Compound, Space group, Case, measured, Method, Remark, Average electron effective mass [m0]
W3MoO12, I4mm, at 12 GPa, -, DFT-PBEsol, doubtful, 0.23
C20H12As4S4, C2/c, -, -, PBEsol+D3(BJ), doubtful, 2.31
rubidium tetrathioarsenate (Rb3AsS4), I-43m, -, -, AM05, doubtful, 0.97
δ-vanadyl phosphate, -, -1% uniaxial strain along [001], -, WC, -, 2.52
brookite titanium dioxide, Pbca, -1.5% biaxial strain in the (001) plane, "unstrained TiO2 (anatase, I41/amd): electron mass = 1 m_e (approximate)", GFN1-xTB (tight binding), doubtful, 2.77
CsTlZn2Sb2, P-3m1, -, -, DFT-r2SCAN, -, 0.24
MgAlInSnO6, R3, -, -, r2SCAN+rVV10, -, 0.29
As2SSe2, C2/m, -, -, vdW-DF-cx, -, 0.12
Li10Zn4O9, P42/nmc, +1% biaxial strain in the (001) plane, -, SG4, -, 0.49
LiSe, Cmce, -, -, DFT-HSE06, -, 0.55
TeSe3O, P1, +4.5% uniaxial strain along [010], -, DFT-r2SCAN, "doubtful: the cells may differ in a second way, such as a distortion that only some of them made, so their differences needn't come from the stated change", 1.25
Rb2PdF3I, Amm2, -, -, DFT-r2SCAN, -, 1.08
Ca4As2HBr, R-3m, -, -, SCAN, -, 0.62
Tl2TaSCl5, I4mm, -, -, DFT-PBEsol, -, 1.22
8H-zinc sulfide, -, +1.2% biaxial strain in the (11-20) plane, unstrained ZnS (phase not stated): electron mass = 0.28 m_e (at Γ), DFT (LDA), -, 0.16
K2TlPO4, Imm2, -, -, DFT-PBEsol, doubtful, 1.09
3R-tungsten disulfide, -, -, -, rev-vdW-DF2, -, 0.56
NaAu3ZrSe2S2, Cmm2, -, -, TASK, -, 0.17
KLiTlSb, R3m, -, -, MVS, -, 0.32
ε-tellurium tetraiodide, -, +2.25% uniaxial strain along [001], -, DFT (LDA), -, 1.19
AlB2N3, Cm, at 3 GPa, -, DFT (LDA), -, 0.87
KAg2PO4, I-42m, -, -, DFT-PBEsol, -, 0.39
monoclinic AlNbO4, C2/m, +4.5% shear strain between [100] and [010], -, DFT-PBEsol, doubtful, 1.32
InB6As7, R3, -, -, DFT-r2SCAN, -, 0.33